DFT results

Calculations on the loss of one H atom from adsorbed CH3C(CH)OH to the Ru(10-11) surface, leaving CH2C(CH)OH* and H* with harmonic transition-state theory on r²SCAN+rVV10//rev-vdW-DF2 (remark: the same calculation in rev-vdW-DF2 missed its lab check on barriers) yield a log10(k_f/s⁻¹) at 200 °C of 7.0, a log10(k_f/s⁻¹) at 300 °C of 8.0, a log10(k_f/s⁻¹) at 400 °C of 8.7 and a base-10 logarithm of the per-site reverse rate constant in s⁻¹ at 300 °C and unit coverages of 2.4.
With harmonic transition-state theory on r²SCAN+rVV10//rev-vdW-DF2, we obtain for the reaction CH3C(C)CH3* + O* → CH3C(C)CH2* + OH* on Mo(110) (remark: the same calculation in rev-vdW-DF2 missed its lab check on barriers) a log10(k_f/s⁻¹) at 200 °C, per site at unit coverages of 0.5, a log10(k_f/s⁻¹) at 300 °C, per site at unit coverages of 2.7, a log10(k_f/s⁻¹) at 400 °C, per site at unit coverages of 4.2 and a base-10 logarithm of the per-site reverse rate constant in s⁻¹ at 300 °C and unit coverages of 6.7.
With harmonic transition-state theory on rev-vdW-DF2, we obtain for C2H4* → CH2CH* + H* on Ir(111) precovered with 3.9 CH3C/nm² (1.03 nm² of surface per periodic cell) (remark: this method missed its lab check on clean surfaces' barriers) a log10(k_f/s⁻¹) at 200 °C of 8.8, a log10(k_f/s⁻¹) at 300 °C of 9.5, a log10(k_f/s⁻¹) at 400 °C of 10.0 and a base-10 logarithm of the per-site reverse rate constant in s⁻¹ at 300 °C and unit coverages of 7.6.
With harmonic transition-state theory on optB88-vdW//rev-vdW-DF2, we obtain for the reaction cyclo[C(C)CHCHCHCH]* + O* → cyclo[C(C)CCHCHCH]* + OH* on Rh(111) (remark: the same calculation in rev-vdW-DF2 missed its lab check on barriers) a log10(k_f/s⁻¹) at 200 °C, per site at unit coverages of -3.8, a log10(k_f/s⁻¹) at 300 °C, per site at unit coverages of -0.8, a log10(k_f/s⁻¹) at 400 °C, per site at unit coverages of 1.3 and a base-10 logarithm of the per-site reverse rate constant in s⁻¹ at 300 °C and unit coverages of 5.4.
Calculations on C6* (chain) → CCCC* + C2* on Al-terminated RuAl(100) (chain-C6: a chain of bare carbon atoms) with harmonic transition-state theory on rev-vdW-DF2 (remark: this method missed its lab check on barriers) yield a log10(k_f/s⁻¹) at 200 °C of -0.9, a log10(k_f/s⁻¹) at 300 °C of 1.4, a log10(k_f/s⁻¹) at 400 °C of 3.0 and a base-10 logarithm of the per-site reverse rate constant in s⁻¹ at 300 °C and unit coverages of 3.4.
Calculations on the surface reaction Ti(C2H5)(CH3)Cl2* → Ti(C2H4)(CH3)Cl2* + H* on the Al-terminated γ-TiAl(110) surface with harmonic transition-state theory on r²SCAN+rVV10//rev-vdW-DF2 (remark: the same calculation in rev-vdW-DF2 missed its lab check on barriers; the slab's lower magnetic state isn't used; further bonds break past the saddle) yield a log10(k_f/s⁻¹) at 200 °C of 3.0, a log10(k_f/s⁻¹) at 300 °C of 4.8, a log10(k_f/s⁻¹) at 400 °C of 6.0 and a base-10 logarithm of the per-site reverse rate constant in s⁻¹ at 300 °C and unit coverages of 4.7.
With harmonic transition-state theory on rev-vdW-DF2, we obtain for the reaction SiBr3Cl* → SiBr2Cl* + Br* on Si-terminated C49-TiSi2(021) (axes a < c < b) (remark: this method missed its lab check on barriers; DFT didn't follow the whole path) a log10(k_f/s⁻¹) at 200 °C of 8.2, a log10(k_f/s⁻¹) at 300 °C of 9.0, a log10(k_f/s⁻¹) at 400 °C of 9.5, a base-10 logarithm of the per-site reverse rate constant in s⁻¹ at 300 °C and unit coverages of -3.1 and a log10 of the reactive sticking coefficient at 300 °C of -4.6.
Calculations on the acac-release step SiH2OC(CH3)(CHC(CH3)(O))* ⟶ acac* + SiH2* at the Cu(111) surface (acac: acetylacetonate) with harmonic transition-state theory on r²SCAN+rVV10//rev-vdW-DF2 (remark: the same calculation in rev-vdW-DF2 missed its lab check on barriers) yield a log10(k_f/s⁻¹) at 200 °C of 5.5, a log10(k_f/s⁻¹) at 300 °C of 6.7, a log10(k_f/s⁻¹) at 400 °C of 7.5 and a base-10 logarithm of the per-site reverse rate constant in s⁻¹ at 300 °C and unit coverages of 10.2.
With harmonic transition-state theory on RPBE//rev-vdW-DF2, we obtain for scission of surface-bound CNH into surface-bound NH and a carbon adatom on the Ni/Si termination of NiSi(111) a log10(k_f/s⁻¹) at 200 °C of -2.5, a log10(k_f/s⁻¹) at 300 °C of 0.2 and a log10(k_f/s⁻¹) at 400 °C of 2.1.
Calculations on the elementary step CH3CH(CH3)NCCH2* → CH3CH(CH3)N* + CH2C* on NiAl(110) with mixed Al/Ni termination with harmonic transition-state theory on optB88-vdW//rev-vdW-DF2 (remark: the same calculation in rev-vdW-DF2 missed its lab check on barriers) yield a log10(k_f/s⁻¹) at 200 °C of 2.3, a log10(k_f/s⁻¹) at 300 °C of 4.1, a log10(k_f/s⁻¹) at 400 °C of 5.4, a base-10 logarithm of the per-site reverse rate constant in s⁻¹ at 300 °C and unit coverages of 1.1 and a log10 of the reactive sticking coefficient at 300 °C of -0.1.
With harmonic transition-state theory on rev-vdW-DF2, we obtain for dissociation of adsorbed HCHO into HCO* and H* on Si-terminated NiSi2(111) (remark: this method missed its lab check on barriers) a log10(k_f/s⁻¹) at 200 °C of -0.2, a log10(k_f/s⁻¹) at 300 °C of 2.1, a log10(k_f/s⁻¹) at 400 °C of 3.7, a base-10 logarithm of the per-site reverse rate constant in s⁻¹ at 300 °C and unit coverages of 6.1 and a log10 of the reactive sticking coefficient at 300 °C of -2.9.
With harmonic transition-state theory on RPBE//rev-vdW-DF2, we obtain for the Langmuir–Hinshelwood reaction H2O* + Cl* → HCl* + OH* on the Si termination of IrSi(011) (axis convention b < a < c) (remark: only an estimate, as no saddle converged) a log10(k_f/s⁻¹) at 200 °C, per site at unit coverages of 8.2, a log10(k_f/s⁻¹) at 300 °C, per site at unit coverages of 9.0, a log10(k_f/s⁻¹) at 400 °C, per site at unit coverages of 9.6 and a base-10 logarithm of the per-site reverse rate constant in s⁻¹ at 300 °C and unit coverages of 11.2.
With harmonic transition-state theory on optB88-vdW//rev-vdW-DF2, we obtain for *Ti(C2H5)Cl3 → *TiCl3 + *C2H5 on the Al-terminated (110) facet of Al3Ti (remark: the same calculation in rev-vdW-DF2 missed its lab check on barriers) a log10(k_f/s⁻¹) at 200 °C of 7.1, a log10(k_f/s⁻¹) at 300 °C of 8.4, a log10(k_f/s⁻¹) at 400 °C of 9.2 and a base-10 logarithm of the per-site reverse rate constant in s⁻¹ at 300 °C and unit coverages of 9.5.
With harmonic transition-state theory on optB88-vdW//rev-vdW-DF2, we obtain for the reaction SiF2I2* → SiF2I* + I* on Ni-terminated δ-Ni2Si(100) (axes b < a < c) (remark: the same calculation in rev-vdW-DF2 missed its lab check on barriers) a log10(k_f/s⁻¹) at 200 °C of 9.6, a log10(k_f/s⁻¹) at 300 °C of 10.1, a log10(k_f/s⁻¹) at 400 °C of 10.5 and a log10 of the reactive sticking coefficient at 300 °C of 0.0.
Calculations on the reaction Al(CH3CH(CH2)CH3)2(acac)* → Al(CH3CH(CH2)CH3)(acac)* + CH3CH(CH2)CH3* on Al/Ir-terminated IrAl(110) (acac: acetylacetonate) with harmonic transition-state theory on rev-vdW-DF2 (remark: this method missed its lab check on barriers; DFT didn't follow the whole path) yield a log10(k_f/s⁻¹) at 200 °C of 7.3, a log10(k_f/s⁻¹) at 300 °C of 8.1, a log10(k_f/s⁻¹) at 400 °C of 8.6, a base-10 logarithm of the per-site reverse rate constant in s⁻¹ at 300 °C and unit coverages of -1.1 and a log10 of the reactive sticking coefficient at 300 °C of 0.0.
Calculations on CH2CHC* dissociation to CHCHC* + H* on Si-terminated PtSi(011) (cell axes ordered b < a < c) with harmonic transition-state theory on RPBE//rev-vdW-DF2 yield a log10(k_f/s⁻¹) at 200 °C of -2.2, a log10(k_f/s⁻¹) at 300 °C of 0.4, a log10(k_f/s⁻¹) at 400 °C of 2.3 and a base-10 logarithm of the per-site reverse rate constant in s⁻¹ at 300 °C and unit coverages of 4.9.
Calculations on the surface step MoO2Cl2* + SiI3* → MoO2Cl* + SiClI3* on the silicon-terminated (110) face of Mo3Si with harmonic transition-state theory on RPBE//rev-vdW-DF2 (remark: close to its periodic image, so may depend on the cell's size; further bonds break past the saddle) yield a log10(k_f/s⁻¹) at 200 °C, per site at unit coverages of -0.4, a log10(k_f/s⁻¹) at 300 °C, per site at unit coverages of 2.0, a log10(k_f/s⁻¹) at 400 °C, per site at unit coverages of 3.6 and a base-10 logarithm of the per-site reverse rate constant in s⁻¹ at 300 °C and unit coverages of -0.8.
With harmonic transition-state theory on rev-vdW-DF2, we obtain for SiBrI2* → SiI2* + Br* on the Si-terminated tetragonal MoSi2(112) surface (remark: this method missed its lab check on barriers; the surface itself rearranges) a log10(k_f/s⁻¹) at 200 °C of 7.7, a log10(k_f/s⁻¹) at 300 °C of 8.5 and a log10(k_f/s⁻¹) at 400 °C of 9.1.
Calculations on the reaction AlH(CH3)2Br* → AlH(CH3)2* + Br* on Al-terminated Al3Ta(110) with harmonic transition-state theory on r²SCAN+rVV10//rev-vdW-DF2 (remark: the same calculation in rev-vdW-DF2 missed its lab check on barriers; the barrier may be too low, as DFT didn't follow the whole path) yield a log10(k_f/s⁻¹) at 200 °C of 7.5, a log10(k_f/s⁻¹) at 300 °C of 8.2, a log10(k_f/s⁻¹) at 400 °C of 8.7 and a base-10 logarithm of the per-site reverse rate constant in s⁻¹ at 300 °C and unit coverages of 5.5.
With harmonic transition-state theory on r²SCAN+rVV10//rev-vdW-DF2, we obtain for dissociation of adsorbed SiF2I into SiFI* and F* on Si-terminated TaSi2(10-12) (remark: the same calculation in rev-vdW-DF2 missed its lab check on barriers) a log10(k_f/s⁻¹) at 200 °C of 6.1, a log10(k_f/s⁻¹) at 300 °C of 7.2, a log10(k_f/s⁻¹) at 400 °C of 8.0 and a base-10 logarithm of the per-site reverse rate constant in s⁻¹ at 300 °C and unit coverages of 11.3.
Calculations on the reaction Cu(dmap)2* → Cu(dmap)* + dmap* on Al-terminated θ-CuAl2(001) (dmap: 1-dimethylamino-2-propoxide) with harmonic transition-state theory on RPBE//rev-vdW-DF2 (remark: the saddle has no imaginary mode on a rigid slab) yield a log10(k_f/s⁻¹) at 200 °C of 10.3, a log10(k_f/s⁻¹) at 300 °C of 10.6, a log10(k_f/s⁻¹) at 400 °C of 10.8, a base-10 logarithm of the per-site reverse rate constant in s⁻¹ at 300 °C and unit coverages of 2.0 and a log10 of the reactive sticking coefficient at 300 °C of 0.0.
With harmonic transition-state theory on rev-vdW-DF2, we obtain for *SiH2N(CH3)2 → *N(CH3)2 + *SiH2 on the Si-terminated (10-12) facet of NbSi2 (remark: this method missed its lab check on barriers; the barrier may be too low, as DFT didn't follow the whole path) a log10(k_f/s⁻¹) at 200 °C of 9.2, a log10(k_f/s⁻¹) at 300 °C of 9.9, a log10(k_f/s⁻¹) at 400 °C of 10.3 and a base-10 logarithm of the per-site reverse rate constant in s⁻¹ at 300 °C and unit coverages of 7.8.
Calculations on the reaction Rh(Me-amd)(CO)2* + H* → Rh(CO)2* + HMe-amd* on Si-terminated MnP-type RhSi(011) (axes b < a < c) (HMe-amd: N,N'-dimethylacetamidine, Me-amd: N,N'-dimethylacetamidinate) with harmonic transition-state theory on rev-vdW-DF2 (remark: this method missed its lab check on barriers) yield a log10(k_f/s⁻¹) at 200 °C, per site at unit coverages of 7.7, a log10(k_f/s⁻¹) at 300 °C, per site at unit coverages of 8.5, a log10(k_f/s⁻¹) at 400 °C, per site at unit coverages of 9.2 and a base-10 logarithm of the per-site reverse rate constant in s⁻¹ at 300 °C and unit coverages of 3.1.